Crystal, Symmetry, Case, Functional, Result
monoclinic Ga6NP3Sb2, #8, -, HSE06, electronic density of states near the Fermi level (within about 0.4 eV) 0.037 states/eV per atom
orthorhombic Hf2Mn6Ta3Zr, #65, -, r2SCAN+rVV10, electronic density of states near the Fermi level (within about 0.4 eV) 0.723 states/eV per atom; spin polarization near the Fermi level -49.89 %; largest local spin magnetic moment μ_spin 0.549 μ_B
Sc2LiGa, I4/mmm, -, vdW-DF2, electronic density of states near the Fermi level (within about 0.4 eV) 0.877 states/eV per atom
AlC2Ta3 MAX phase, -, under uniaxial strain of +1.5% in the [1-100] direction, r2SCAN, electronic density of states near the Fermi level (within about 0.4 eV) 0.187 states/eV per atom; elastic strain energy 3.639 meV atom⁻¹; uniaxial stress (tension positive) 5.882 GPa
Pd2CuSn2, C2/m, -, HSE06, electronic density of states near the Fermi level (within about 0.4 eV) 0.235 states/eV per atom
monoclinic Cl2Pb3Si, #12, -, LDA, electronic density of states near the Fermi level (within about 0.4 eV) 0.229 states/eV per atom; largest normal-mode wavenumber at the simulation cell's Brillouin-zone center 305.9 cm-1
TiIrSi, Pnma, -, LDA, electronic density of states near the Fermi level (within about 0.4 eV) 0.636 states/eV per atom
rhombohedral InPd, #166, -, HSEsol, electronic density of states near the Fermi level (within about 0.4 eV) 0.269 states/eV per atom